First-principles data

At the r²SCAN level, Ni3Cu2Al4Ge2 (P-3m1) shows a mass density of 6.30 g/cc, a decomposition energy (negative if stable) of 138 meV/atom, a cohesive energy of the solid of 4.28 eV/atom and a DOS at the Fermi level of 0.29 per eV per atom.
At the r²SCAN level, the (0001) surface of CuScHf2N4 (P63/mmc) shows a surface formation energy of 1.4 J m-2.
At the r²SCAN level, Sc2CBi (R-3m) shows a cell volume per atom of 19 Å³/atom.
According to r²SCAN, a (151)-oriented orthorhombic MnFe2Si3 surface (Cmmm) has a work function φ of 4.5 eV.